DFT results

r2SCAN+rVV10 predicts that an N atom (in C4H14N3Ti; bonded to 2 H and Ti; donating an H bond to N) of the adsorbed product of the step N-Ti(NMe2)3* + NH3 → N-Ti(NH2)(NMe2)2* + HNMe2 (earlier: Ti(NMe2)4 binds at N-H and loses NMe2 as HNMe2) on NH2/NH-terminated β-Si3N4(0001) with 6.0 NH2 nm⁻² and 6.0 NH nm⁻² (coverage 0.67 × 10¹⁴ cm⁻²) (remark: the product may have lower forms) has a min. N-H bond distance of 1.01 angstrom, a longest N–H bond length of 1.02 angstrom, a N-Ti bond distance of 1.91 angstrom, a H-to-acceptor separation in the H bond donated to nitrogen of 2.27 angstrom and a height along the surface normal, measured from the adsorbate-free slab's topmost heavy atom of 2.1 angstrom.